Computed values

Q: What does r2SCAN give for B substituting for Si (site 1 of 6) in SnSi6C4Ge3 (space group P1) (1 in 18)?
A: The N(E) within ~0.4 eV of E_F is 0.109 states/eV per atom.

Q: What does LDA give for Hf2Al (space group P6_3/mmc)?
A: The N(E) within ~0.4 eV of E_F is 0.851 states/eV per atom.

Task: estimate the PBEsol result for a neutral gallium vacancy defect (VGa) in LaGa3 (space group P6_3/mmc) (24-atom cell).
Answer: N(E) within ~0.4 eV of E_F 0.417 states/eV per atom

Task: estimate the HSE06 result for Fe substituting for Ni (site 1 of 2) in Zr2Ni2P3 (space group P-1) (1 in 8).
Answer: N(E) within ~0.4 eV of E_F 0.337 states/eV per atom

Task: estimate the SOGGA result for vanadium substituting for molybdenum (site 3 of 5) in ordered W0.375Mo0.625 (space group Pmm2) (1 in 20).
Answer: N(E) within ~0.4 eV of E_F 0.556 states/eV per atom

Task: estimate the r2SCAN result for Ir4RhCu2 (space group Immm).
Answer: N(E) within ~0.4 eV of E_F 0.977 states/eV per atom

Q: What does HSE06 give for Li substituting for Ga in Nb2GaC MAX phase (space group P63/mmc) (1 in 8)?
A: The N(E) within ~0.4 eV of E_F is 0.325 states/eV per atom.

Task: estimate the PBEsol result for germanium substituting for silicon (GeSi) in HfTa2WSi2 (space group Fmm2) (1 in 12).
Answer: N(E) within ~0.4 eV of E_F 0.608 states/eV per atom